Relaxed structures from a DFT study of the aqueous cleavage of the Al-P bond of Al(OH)2(H2O)-PH2 (a cluster model of AlP) by water; 3 further explicit waters, hydrolysis

They can include metastable forms and fragments. Learned potentials proposed many of the starting structures.

The reactants' complex (1 Al, 14 H, 7 O and 1 P atoms, singlet), relaxed in B3LYP-D4 in a continuum of water:
23
pbc="F F F"
O -2.195 0.783 -0.278
Al -0.602 0.268 -0.823
O -0.466 -1.483 -0.659
O 0.605 0.904 0.417
P 0.171 1.066 -2.907
O 3.023 0.003 0.09
O -2.724 0.402 2.33
O 2.081 -2.326 -0.916
O -0.113 0.768 2.915
H -2.513 1.65 -0.564
H -1.101 -2.031 -1.14
H 1.572 0.613 0.307
H 0.367 0.846 1.404
H -0.434 2.352 -2.818
H -0.889 0.498 -3.669
H 3.521 0.496 -0.58
H 2.79 -0.866 -0.335
H -3.063 -0.5 2.437
H -2.59 0.517 1.348
H 1.118 -2.071 -0.867
H 2.262 -2.452 -1.859
H 0.263 -0.01 3.355
H -1.083 0.573 2.812

The products' complex (1 Al, 14 H, 7 O and 1 P atoms, singlet), relaxed in B3LYP-D4 in a continuum of water:
23
pbc="F F F"
O -1.318 -0.6 1.181
Al 0.433 -0.577 1.309
O 1.247 -2.065 0.854
O 0.953 0.52 -0.079
P 0.057 3.639 0.527
O 0.917 0.154 2.814
O 0.146 -0.333 -2.329
O 1.255 -2.762 -1.755
O -2.375 -0.598 -1.295
H -1.827 -1.096 1.837
H 1.203 -2.819 1.457
H 0.655 0.232 -1.033
H 0.749 1.482 0.025
H -0.267 4.611 -0.451
H -1.141 3.766 1.273
H -2.934 0.189 -1.38
H 1.851 0.118 3.06
H -0.812 -0.428 -2.094
H 0.513 -1.252 -2.261
H 0.659 -3.517 -1.874
H 1.246 -2.575 -0.776
H -2.045 -0.585 -0.354
H 0.835 4.496 1.344

An intermediate (1 Al, 14 H, 7 O and 1 P atoms, singlet), relaxed in B3LYP-D4 in a continuum of water:
23
pbc="F F F"
O -1.049 -0.745 2.095
Al -1.415 0.808 1.391
O 0.045 1.767 1.404
O -2.813 1.698 1.903
P -1.809 0.304 -0.993
O 1.853 0.078 -2.426
O 2.197 0.678 0.237
O 0.994 -2.525 -1.674
O 1.25 -1.849 1.036
H -1.766 -1.387 2.198
H -0.033 2.71 1.201
H 1.12 0.616 -2.762
H -3.669 1.25 1.947
H -2.968 -0.438 -1.288
H -1.956 1.411 -1.848
H 1.263 -1.656 -2.04
H 1.98 0.376 -1.493
H 3.002 1.115 0.551
H 1.436 1.15 0.675
H 1.024 -2.375 -0.701
H -0.815 -0.442 -1.649
H 0.404 -1.523 1.427
H 1.726 -1.02 0.81

An intermediate (1 Al, 14 H, 7 O and 1 P atoms, singlet), relaxed in B3LYP-D4 in a continuum of water:
23
pbc="F F F"
O -0.743 -2.141 1.605
Al 0.267 -1.088 0.541
O 1.154 -0.118 1.749
O 0.913 -2.427 -0.45
P -2.015 -0.001 -0.058
O 0.463 2.681 -0.815
O 1.03 -1.612 -2.979
O 0.991 0.088 -0.847
O 0.484 2.476 1.876
H -1.164 -1.711 2.361
H 1.042 -0.445 2.653
H 0.43 2.739 0.178
H 0.65 -3.309 -0.154
H -2.81 0.347 1.053
H -2.205 1.145 -0.859
H 0.773 1.066 -0.894
H -0.441 2.865 -1.112
H 0.179 -1.732 -3.427
H 0.955 -2.126 -2.128
H 0.978 -0.286 -1.762
H -2.907 -0.885 -0.7
H 0.765 1.516 1.867
H 1.212 2.954 2.301

A reactant or product on its own (1 Al, 6 H, 3 O and 1 P atoms, singlet), relaxed in B3LYP-D4 in a continuum of water:
11
pbc="F F F"
O 0.101 -1.007 1.812
Al 0.025 -0.555 0.128
O 0.577 -1.801 -0.96
O 1.536 0.599 -0.05
P -1.968 0.542 -0.502
H -0.413 -0.489 2.446
H -0.078 -2.422 -1.308
H 1.779 0.935 -0.931
H 1.648 1.335 0.578
H -1.401 1.23 -1.612
H -1.808 1.633 0.399
